DFT results

Within r²SCAN, Ru3Ir2Co (P-3m1) (+1.5% uniaxial strain along [0001], other dimensions held) is found to have a net spin moment of 0.39 μB per atom.

Within LDA+U, Ca3O4V (Pm-3m, No. 221) is found to have a calculated energy band gap of 2.70 eV.

BaO2SSn (P4/mmm, No. 123) was studied in GGA-PBE (remark: doubtful), where its D(E) averaged from about 0.2 eV below to about 0.2 eV above EF equals 0.095 states/eV per atom.

BaSrZrTiO6 (F-43m) (-2% biaxial strain in the (001) plane) was studied in r²SCAN, where its D_calc equals 5.849 g/cm³, its average nearest-neighbor distance equals 2.135 Å, its shortest O nearest-neighbour distance equals 1.930 Å, its longest O bond length in the first coordination shell equals 2.110 Å and its out-of-plane strain ε⊥ for the (001) orientation equals 1.253 %.

B6Ce (Pm-3m, No. 221) (+1% [111] uniaxial strain) was studied in GGA-PBE, where its lowest zone-center optical phonon frequency (negative if imaginary) equals 161.8 1/cm.

Within r2SCAN+D3(BJ), CdI2-type Te2Ti (biaxial ε∥ = -1.6%, (0001) plane) is found to have an out-of-plane strain ε⊥ for the (0001) orientation of 1.398 %.

CNi8O (P4/mmm, No. 123) (ferromagnetically ordered) was studied in GGA-PBEsol, where its unit-cell parameter a equals 3.700 Å, its unit cell dimension c equals 7.383 Å, its D_calc equals 8.176 g/cm³ and its average nearest-neighbor distance equals 1.979 Å.

Within EAM (force field), Co3Fe2Ni6Pt (Pm, No. 6) is found to have a lowest zone-center optical phonon frequency (negative if imaginary) of 65.28 1/cm.